Calculated properties

At the r2SCAN level, an O atom (bonded to 1 Ga and 3 Zn; 3.45 Å from the defect) at interstitial H (charge +1; as a hydroxyl; nearest metals In at 2.5 Å, Zn at 2.5 Å, Zn at 2.7 Å, Zn at 2.7 Å and In at 2.7 Å) in a-InGaZnO₄ (cooling rate 270 K/ps) (remark: not checked against measurements; a learned potential made the glass; without the cell's charged background, about 0.2 eV higher per unit of positive charge; with the core hole its sign may differ) shows an initial-state O 1s binding energy relative to the average for oxygen in the defect-free film of 0.75 eV and an initial-state oxygen 1s core-electron binding energy minus that of the same atom without the defect of 0.47 eV.